Within r2SCAN meta-GGA, a cobalt substitutional on iron (Co_Fe) (4-fold site) in parahibbingite (H₃Fe₂O₃Cl) (1-in-8 replacement) is found to have a cell length a of 6.941 Å, a c-axis length of 14.36 Å, a mean distance between the dopant and its 4 nearest neighbours of 2.066 Å and a relative change in volume per atom of -0.200 %.
Ca₄Au₃Zn [#25] was studied in r2SCAN+rVV10, where its cell volume per atom equals 25.0 A^3/atom.
Within HSE06+D3, a sheet of Hf2TiS5Se [Cm] (1 layer) is found to have a calculated min. direct gap of 1.357 eV.
Within r2SCAN+D3(BJ)+SOC, the Rh₂Au₃Zn₄ (101̄0) surface [#164] (14.8 Å thick) is found to have a DOS near E_F (about ±0.2 eV) of 0.330 states/eV per atom.